DFT results

* AlMe3 adsorbed on fluorinated rutile TiO2(110), with 5.2 terminal F and 5.2 bridging F per nm², coverage 0.87 per nm², intact: HSE06-D3//r2SCAN+rVV10 (remark: not checked against measurements; the gap nearly closes, so it's sensitive to the cell and method; depends on the slab's thickness; counts from the monomer, though the vapour can be largely dimers; the surface is metastable, as it has a lower form; at best metastable, as a reacted form is lower in r2SCAN+rVV10) E_ads (negative for stable adsorption) -0.46 eV
* gas-phase DEA reaction SnHF + e⁻ → SnF + H⁻: r2SCAN-D4//ωB97X-D3(BJ) (remark: not checked against measurements) minimum energy thermochemically required for the reaction at 0 K 1.82 eV
* benzene adsorbed on Ru(0001), with a quarter layer of O in hcp hollows (2×2), intact molecule, surface coverage 0.99 nm^-2: vdW-DF2 (remark: not checked against measurements) E_ads (negative for stable adsorption) -0.52 eV
* Nb-substituted 2H-MoS2 (P63/mmc, 12.5% of the Mo sublattice, 2.3×10²¹ dopants/cm³), periodically doped bulk layered solid, neutral dopants, cell held at the pristine r2SCAN+rVV10 size and shape, no spin-orbit interaction: LAK on r2SCAN+rVV10 geometries (remark: not checked against measurements) free-hole count per dopant 1
* diamond-cubic Ge (space group Fd-3m), substitutional vanadium, defect conc. 1E20/cm3, q = -1, 2 unpaired e⁻, excl. free-carrier scattering: HSE06 (partly with r2SCAN force constants) + T-matrix and Boltzmann transport (remark: the same calculation in r2SCAN missed its lab check on dopants that give free carriers; leaves out scattering by the defect's spin or reorientation; from a small supercell, whose images affect the defect strongly) lattice thermal conductivity (LTC) at T = 200 K 56.0 W/mK, lattice thermal conductivity (LTC) at T = 400 K 31.7 W/mK, lattice thermal conductivity (LTC) at T = 600 K 22.3 W/mK
* Os4La7C9 (space group C2/m), r2SCAN-relaxed structure, b < c < a: HSE06 ρ·λ (constant-MFP model, with ρ taken as 3/Tr σ) 70.4 ×10⁻¹⁶ Ω m²
* non-crystalline In–Ga–Zn oxide with [In]:[Ga]:[Zn] = 1:3:6, Zn atom (neighbours O at 1.92, 1.97 and 1.99 Å; H at 1.79 Å; nearest metal Zn at 2.88 Å; 1.79 Å from the defect) at an O vacancy holding one H (charge +1; as H on metal; the missing O was bonded to 1 In and 2 Zn; nearest metals Zn at 1.9 Å, In at 2.1 Å, Zn at 2.4 Å, Zn at 3.0 Å and Zn at 3.0 Å): HSE06 on r2SCAN geometries (remark: such values missed their lab check; a learned potential made the glass) ⁶⁷Zn quadrupolar coupling constant C_Q 21.8 MHz, η (EFG) 0.76
* ZrO2:Sr (Pca2₁, 3.12% cation-site substitution, 1.56% of O sites vacant for charge balance), film orientation (111), biaxial strain 0%, one Zr31SrO63 SQS, switching path: uniform, via Pbcm, oxygen through the cation planes: r2SCAN (remark: not checked against measurements) switching barrier E_b 140.1 meV per formula unit, energy of the switched state relative to the initial state, with the dopant sites unchanged -0.1 meV per formula unit, switched charge density along c divided by two (P_s) 65.9 μC cm⁻²